DFT results

- MgSnS2, sheet, +1% uniaxial strain along a shortest lattice vector: PBE+rVV10L calculated smallest valence-to-conduction band gap at the same k-point 1.794 eV
- GaS (gallium(II) sulfide), two-dimensional structure, +0.8% in-plane uniaxial strain perpendicular to the shortest lattice vector: revPBE+D3(BJ) calculated smallest valence-to-conduction band gap at the same k-point 2.738 eV
- RbTaO3 (Pm-3m): GW (G0W0@PBE) calculated smallest valence-to-conduction band gap at the same k-point 3.526 eV
- HfAl2PbO6 (P4/mmm): HSE06@PBE calculated smallest valence-to-conduction band gap at the same k-point 4.114 eV